First-principles data

formula  space group  method  wavelength of the reflectance dip [nm]  dip reflectivity R_dip [%]
Ca4PuH10  R-3m  r2SCAN meta-GGA  600  9